DFT results

PBE0-D3(BJ)/SMD//B3LYP-D4 gives the aqueous cleavage of the Ge-O bond of Ge(OH)3-OSi(OH)3 (a cluster model of SiGe's oxide) by HF2⁻ (3 further explicit waters, etchant at 1 mol/L, associative path) (remark: this method missed its lab check) a Gibbs free energy barrier at 25 °C (largest rise from the reactants or any preceding minimum, including off-path minima) of 28.0 kJ/mol and a log10 of the pseudo-first-order Eyring rate constant per bond in s⁻¹ at 25 °C and 1 mol/L etchant of 7.9.

rev-vdW-DF2 gives pseudomorphic Cu on Ni(100) (remark: the same calculation in r2SCAN+rVV10 missed its lab check on wetting; the program warned about an electronic state) a ΔE per atom for adding monolayer 2 from unstrained bulk metal of 0.01 eV and a ΔE per atom for adding monolayer 3 from unstrained bulk metal of 0.00 eV.

B2GP-PLYP-D3(BJ)//ωB97X-D3(BJ) predicts that gaseous Si(NMe2)3(NEtMe) (name: tris(dimethylamino)(ethylmethylamino)silane) (remark: not checked against measurements) has a vertical ionization energy of 7.38 eV and an adiabatic IE of 7.21 eV.

HSE06-D3(BJ)//r2SCAN+rVV10 gives the reaction O-H* + SiMe3(NMe2) → O-SiMe3* + HNMe2 (SiMe3(NMe2) = (dimethylamino)trimethylsilane) on hydroxylated hexagonal La2O3(0001), with 10.0 OH per nm² (1.20 nm² cell) (remark: r2SCAN+rVV10 missed its lab check on barriers; the slab has a lower form; the surface has many forms, and lower ones may exist) an activation energy E$_{a}$ referenced to the adsorbed state of 1.02 eV and a ΔE‡ relative to the separated reactants of 0.05 eV.

r²SCAN predicts that a nearest-neighbor O$_{i}$–O$_{i}$ pair in α-quartz silicon dioxide (charge +1, C1 but nearly C2 symmetry, atom: one of the defect's two O, with 1 O as neighbours) has an Einstein frequency along the stiffest axis (all other atoms fixed) of 1214 cm^-1, a ν̃_E (intermediate-stiffness axis, all other atoms fixed) of 407 cm^-1 and an Einstein wavenumber along the softest principal axis (all other atoms fixed) of 218 cm^-1.

r²SCAN predicts that an O atom (neighbours Ga at 1.85 Å (which has 3 O), Ga at 1.88 Å (4 O), In at 2.27 Å (5 O); 2.92 Å from the defect) at an O vacancy (charge +1; the missing O was bonded to 2 Ga and 1 Zn; nearest metals Ga at 1.7 Å, Ga at 1.9 Å, Zn at 2.3 Å, Ga at 3.6 Å and In at 3.8 Å) in reduced-density amorphous InGaZnO$_{4}$ (ρ = 4.75 g cm⁻³) (remark: not checked against measurements; a learned potential made the glass; this form is never the stable one in HSE06) has a contact hyperfine parameter for O-17 of -46.7 MHz, a smallest-magnitude principal value of the ¹⁷O hyperfine tensor of -36.1 MHz, a principal ¹⁷O HFCC (middle in magnitude) of -36.4 MHz and an oxygen-17 principal hyperfine parameter A of largest magnitude of -67.6 MHz.

PBE0-D3(BJ)//ωB97X-D3(BJ) gives gaseous W(CO)4(PH3) (name: tetracarbonyl(phosphine)tungsten) (remark: not checked against measurements) a vertical ionization energy of 7.85 eV, an adiabatic IE of 7.72 eV, an electron affinity (vertical) of 1.60 eV, an adiabatic electron affinity E$_{ea}$ of 1.83 eV and a vertical photodetachment energy of the anion of 2.12 eV.

PBEsol predicts that the [011] step on the (100) surface of titanium mononitride (TiN) (Fm$\bar{3}$m) ((5 $\bar{1}$ 1) vicinal model, 7.4 Å terrace width, non-reconstructed one-layer step, energetically preferred edge termination in PBEsol halfway between the chemical potential limits, 3-coordinate N as its lowest-coordinated atom, nitrogen surplus of 0.5 atoms per edge repeat referenced to crystal and terraces) (remark: such dipoles came out smaller than the few measured ones) has an electric dipole moment of one repeat length of step (positive for work function change ΔΦ < 0) of -0.614 D.

HSE06-D3//r2SCAN+rVV10 gives MeOH adsorbed on Si(111), with one Cl on each top Si atom (0.87 intact molecules per nm²) (remark: not checked against measurements) an adsorption energy, defined as E(adsorbate/surface) − E(surface) − E(free adsorbate) of -0.20 eV.

LC-ωPBE-D3(BJ)/SMD//B3LYP-D4 predicts that the Ge–F bond-breaking reaction of Ge(OH)$_{3}$-F with water in the aqueous phase (microsolvated by 3 additional waters, in pure water, associative channel) (remark: this method missed its lab check; in ωB97M-V/SMD it lies below a neighboring minimum, so is no barrier from that side) has a Gibbs free energy of the second transition state (H transfer) relative to the separated reactants at 25 °C of 11.3 kJ/mol.

r2SCAN+rVV10 predicts that Cl-exchanged hydroxylated wurtzite ZnO(0001) (initially 5.6 bridging OH per nm², 3.7 OH per nm² converted to Cl) (lateral cell area of 1.08 nm²) (remark: the polar slab has an unscreened field) has a ⟨q$_{Bader}$⟩, added Cl, CN_Zn = 2 of -0.66 e and a d_Cl-Zn (avg.), added Cl bound to 2 Zn of 2.434 angstrom.

binary-encounter-Bethe (BEB) theory on Hartree-Fock orbitals with an ωB97M-V threshold gives gaseous Mo(CO)5(OH2) (name: aquapentacarbonylmolybdenum) (remark: not checked against measurements; its ionization threshold is unsure; Hartree-Fock's electronic state may differ from DFT's) a Maxwellian electron-impact ionization rate coefficient at T$_{e}$ = 2 eV of 1.2e-15 m³/s, a Maxwellian electron-impact ionization rate coefficient at T$_{e}$ = 3 eV of 6.3e-15 m³/s, a Maxwellian electron-impact ionization rate coefficient at T$_{e}$ = 5 eV of 3e-14 m³/s and a Maxwellian electron-impact ionization rate coefficient at T$_{e}$ = 10 eV of 1.4e-13 m³/s.

r2SCAN+rVV10 gives P21/c Hf$_{0.5}$Zr$_{0.5}$O$_{2}$ co-doped with 3.12% Al and 3.12% Ga on the cation sublattice, charge-compensated by vacancies on 1.56% of O sites (zero pressure, one Hf$_{15}$Zr$_{15}$AlGaO$_{63}$ SQS) a Born effective charge Z* of Al (average) of 3.47 e, a Born effective charge Z* of Hf (average) of 5.12 e, a Born effective charge Z* of Zr (average) of 5.22 e, a Born effective charge Z* of Ga (average) of 3.35 e and a Born effective charge Z* of O (average) of -2.57 e.

transition-state theory on optB88-vdW//r2SCAN+rVV10 predicts that the reaction MoO2Cl2 → MoO2Cl* + Cl* at a full inhibitor layer of acetylacetone (enol) (bound by Hacac → C5H7O2* + ½ H2; 3.3 per nm²), less one molecule per cell, on Mo(110) (clean surface) (1.54 nm² surface unit cell, gas-phase pressure of 10 Pa) (remark: not checked against measurements; from a constrained structure, not a true saddle; its electronic state is in doubt; the product can fall back, so it assumes a further step that takes 1 s; with estimated vibrations) has a log10 of the net rate per site in s⁻¹ at 250 °C, ignoring competing reactions of -5.3, a log10 of the net rate per site in s⁻¹ at 400 °C, ignoring competing reactions of -4.1 and a log10 of the net rate per site in s⁻¹ at 550 °C, ignoring competing reactions of -3.4.

ωB97X-D3(BJ) gives gaseous Rh(Me-amd)(C2H4)2⁺ (doublet, cation of: (N,N'-dimethylacetamidinato)bis(ethylene)rhodium) a largest C2H4-Rh-N angle of 163 degrees and a ∠N–Rh–N of 65 degrees.

r2SCAN + a Boltzmann size-effect model predicts that NiAs-type CuSn (P63/mmc) ((11-20) top surface, current in that plane and perpendicular to [0001], single crystal with fully diffuse surfaces) (remark: not checked against measurements; its bulk resistivity comes from a calculation that missed its lab check) has a ρ$_{film}$ (5 nm, 295 K) of 12.9 μΩ-cm, a ρ$_{film}$ (10 nm, 295 K) of 9.48 μΩ-cm and a ρ$_{film}$ (20 nm, 295 K) of 7.50 μΩ-cm.

PBEsol + Boltzmann transport with a constant mean free path predicts that half-Heusler CuMgSb (r2SCAN-relaxed structure) (remark: not checked against measurements) has a relative resistivity change in a transverse magnetic field (orbital effect, averaged over three axes, B times mean free path of 100 T nm) of 2.0 %, a relative resistivity change in a transverse magnetic field (orbital effect, averaged over three axes, B times mean free path of 1000 T nm) of 74 %, an orbital Δρ/ρ (B ∥ I, three-axis average, Bℓ = 100 T nm) of 1.3 % and an orbital Δρ/ρ (B ∥ I, three-axis average, Bℓ = 1000 T nm) of 22 %.

ωB97M-V/SMD//B3LYP-D4 gives the oxidative attack of the HO$_{2}$⁻ ion in water on the Si–Si bond of SiH(OH)-Si at a (100)-type edge of the hydrogen-terminated Si10 cage model of silicon (multistep oxidation in 1 M etchant with 3 extra explicit solvent waters) (remark: this method missed its lab check; the change with temperature is unreliable) an activation free energy at 80 °C (largest rise from the reactants or any earlier minimum) of 39.3 kJ/mol and a log10 of the pseudo-first-order Eyring rate constant per bond in s⁻¹ at 80 °C and 1 mol/L etchant of 7.1.

HSE06 predicts that tetragonal (P42/nmc) ZrO2 with Zn on 9.38% of the cation sites and compensating vacancies on 4.69% of the O sites (stress-free, one quasi-random Zr29Zn3O61 cell) (remark: not checked against measurements; the tetragonal cell is distorted, and is tetragonal only on average) has a one third of the trace of the optical dielectric tensor of 4.57.

HSE06//r2SCAN+rVV10 predicts that a rearranged form of bare β-Ga2O3(010), after adsorbing 15.3 HF per nm² (1.37 nm² cell) (remark: a rebuilt layer, which a real surface needn't reach) has a surface-modification-induced change in vacuum level relative to the electrostatic potential at the slab center of -0.36 eV.

PBEsol predicts that Al$_{5}$W (amorphous) (melt-and-quench method) (remark: a learned potential made the glass) has a closest W···W contact of 2.55 angstrom, a minimum W–Al pair distance r$_{min}$ of 2.53 angstrom and a closest Al···Al contact of 2.48 angstrom.

PBEsol ΔSCF on r2SCAN+rVV10 geometries predicts that an N atom (in C2H6N; bonded to 2 C, and to Si of the surface) of reacted SiMe2(NMe2)2 (split into C4H12NSi (on Ge and Si) and C2H6N (on Si)) on clean, dimerized Si$_{0.5}$Ge$_{0.5}$(100) with p(2x2) dimer buckling (surface concentration Γ = 0.82 nm⁻²) (remark: not checked against measurements; one random arrangement of the alloy; other products may be lower) has a N 1s XPS chemical shift vs. N bonded to 2 C and one Si in gas-phase BDMADMS of -0.53 eV.

PBEsol on r2SCAN geometries gives 1/2[1$\bar{1}$0](111) slip in aluminum arsenide (AlAs) (F$\bar{4}$3m) (shuffle plane, 3% compression along the slip-plane normal, work done against that constant stress included) (remark: not checked against measurements) an unstable stacking energy, atoms relaxed only perpendicular to the fault plane of 1005 mJ/m².

PBEsol predicts that randomly placed Au vacancies in AuAl2 (Fm-3m) (5.8 per 100 lattice sites, or 17% of the Au sites) (remark: many defects may have changed form on relaxing) has a ρ$_{calc}$ of 6.94 g/cm^3 and a volume change relative to the perfect crystal with the same number of lattice sites (uncertainty at least 0.5 percentage points) of -4.0 %.